formula; symmetry; system; functional; result; observed
ScFePd₂; I4/mmm, tetragonal; -; GGA-PBE; "mass density 8.14 g/cm3; energy above the convex hull of competing phases 221 meV per atom; atomisation energy per atom 4.55 eV/atom; N(EF) 1.00 per eV per atom"; -
TlLaTe2; R-3m; -; r²SCAN; "mass density 6.48 g/cm3; energy above the convex hull of competing phases -32 meV per atom"; -
Cr3O2; C2/m; -; r2SCAN+U; "mass density 5.06 g/cm3; N(EF) 0.136 per eV per atom"; -
OsAsP; Pmn2₁, orthorhombic; -; r²SCAN; "mass density 10.31 g/cm3; energy above the convex hull of competing phases 3 meV per atom; atomisation energy per atom 5.23 eV/atom"; -
Li₂RhPb; F4̄3m, cubic; -; r²SCAN; "mass density 8.33 g/cm3; energy above the convex hull of competing phases -10 meV per atom; atomisation energy per atom 3.19 eV/atom; N(EF) 0.46 per eV per atom"; -
RhTaO₄; Imma, orthorhombic; -; r²SCAN; "mass density 8.78 g/cm3; atomisation energy per atom 6.28 eV/atom"; -
BaCrH8; I-4m2; -; r²SCAN; "mass density 3.23 g/cm3; atomisation energy per atom 2.46 eV/atom"; -
SnSe; P-3m1; -; vdW-DF-cx; "mass density 5.70 g/cm3; energy above the convex hull of competing phases 125 meV per atom; N(EF) 0.15 per eV per atom"; SnSe (Pnma): density 6.179 g/cm³ (273 K)
SmIr₂P₂; P3₁21, trigonal; -; r²SCAN; "mass density 10.93 g/cm3; energy above the convex hull of competing phases 48 meV per atom; N(EF) 0.67 per eV per atom"; -
Y₃Ga₈; P6/mmm, hexagonal; spin polarization neglected; r²SCAN; "mass density 5.82 g/cm3; atomisation energy per atom 3.68 eV/atom; N(EF) 0.468 per eV per atom"; -
Eu₂TeF₂; I4/mmm, tetragonal; -; r²SCAN; "mass density 7.05 g/cm3; energy above the convex hull of competing phases 3 meV per atom; atomisation energy per atom 4.92 eV/atom"; -
KScHfO₄; Pmma, orthorhombic; -; r²SCAN; "mass density 4.84 g/cm3; energy above the convex hull of competing phases 54 meV per atom; atomisation energy per atom 6.57 eV/atom"; -
CrNbO₄; Cmmm, orthorhombic; -; r2SCAN+U; "mass density 5.33 g/cm3; energy above the convex hull of competing phases 29 meV per atom"; -
CuHgGaSe₃; C222₁, orthorhombic; -; r²SCAN; "mass density 6.53 g/cm3; energy above the convex hull of competing phases 16 meV per atom; atomisation energy per atom 2.92 eV/atom"; -
Cr₂P₂O₇; C2/m, monoclinic; -; r2SCAN+U; "mass density 3.57 g/cm3; energy above the convex hull of competing phases 42 meV per atom"; -
K2NiF4-type Cs₂CdCl₄; I4/mmm, tetragonal; -; r2SCAN+rVV10; "mass density 3.74 g/cm3; energy above the convex hull of competing phases -2 meV per atom; atomisation energy per atom 3.17 eV/atom"; -
Li₃Ba₂As₄; Ibam, orthorhombic; -; r2SCAN+rVV10; "mass density 4.59 g/cm3; energy above the convex hull of competing phases 55 meV per atom; atomisation energy per atom 3.37 eV/atom; N(EF) 0.36 per eV per atom"; -
TcNi₆Ga; P4/mmm, tetragonal; -; r²SCAN; "mass density 9.60 g/cm3; energy above the convex hull of competing phases 60 meV per atom; atomisation energy per atom 4.73 eV/atom; N(EF) 0.72 per eV per atom"; -
Si₃B₄O₁₂; P1, triclinic; -; GGA-PBE; "mass density 1.01 g/cm3; atomisation energy per atom 6.55 eV/atom"; -
RbLiZrF₆; P4/nmm, tetragonal; -; r²SCAN; "mass density 3.44 g/cm3; energy above the convex hull of competing phases 32 meV per atom; atomisation energy per atom 5.14 eV/atom"; -
Li₃FeN₂; Ibam, orthorhombic; -; r2SCAN+rVV10; "mass density 3.19 g/cm3; energy above the convex hull of competing phases -87 meV per atom; atomisation energy per atom 3.82 eV/atom"; -
SbO(PO₄); C2/c, monoclinic; -; r²SCAN; "mass density 4.43 g/cm3; energy above the convex hull of competing phases -105 meV per atom; atomisation energy per atom 4.82 eV/atom"; -
Hf2NbCo3; P-3m1; -; r²SCAN; "mass density 11.24 g/cm3; atomisation energy per atom 5.85 eV/atom; N(EF) 0.566 per eV per atom"; -
LiMg₂Ga; Fm3̄m, cubic; -; r²SCAN; "mass density 2.87 g/cm3; energy above the convex hull of competing phases 3 meV per atom; atomisation energy per atom 2.16 eV/atom; N(EF) 0.22 per eV per atom"; -
Ta₂Co₃Si; P6₃/mmc, hexagonal; -; r²SCAN; "mass density 12.55 g/cm3; energy above the convex hull of competing phases 11 meV per atom; atomisation energy per atom 6.19 eV/atom; N(EF) 0.91 per eV per atom"; -
FeBr₃; R3̄, rhombohedral; -; r2SCAN+U; "mass density 4.18 g/cm3; energy above the convex hull of competing phases -32 meV per atom"; density 4.5 g/cm³ (hexagonal)
Ca₅Pd₉B₂Bi₂; P6̄m2, hexagonal; -; r²SCAN; "mass density 7.86 g/cm3; energy above the convex hull of competing phases 69 meV per atom; atomisation energy per atom 4.25 eV/atom; N(EF) 0.08 per eV per atom"; -
Mg₂Pt; I4/mcm, tetragonal; -; r²SCAN; "mass density 7.21 g/cm3; energy above the convex hull of competing phases -18 meV per atom; atomisation energy per atom 3.77 eV/atom; N(EF) 0.23 per eV per atom"; -
K₃Cr₄S₈; R3̄m, rhombohedral; -; r²SCAN; "mass density 3.13 g/cm3; energy above the convex hull of competing phases 154 meV per atom; atomisation energy per atom 3.72 eV/atom; N(EF) 0.37 per eV per atom"; -
PtIn₂Cl₆; Fm3̄m, cubic; -; r2SCAN+rVV10; "mass density 4.67 g/cm3; energy above the convex hull of competing phases 388 meV per atom; atomisation energy per atom 3.05 eV/atom"; -
Cs3AgTe2; R-3c; -; r²SCAN; "mass density 3.93 g/cm3; atomisation energy per atom 2.58 eV/atom"; -
Mn₃FeC₂; Pm, monoclinic; -; r²SCAN; "mass density 6.67 g/cm3; energy above the convex hull of competing phases 44 meV per atom; atomisation energy per atom 4.94 eV/atom; N(EF) 0.42 per eV per atom"; -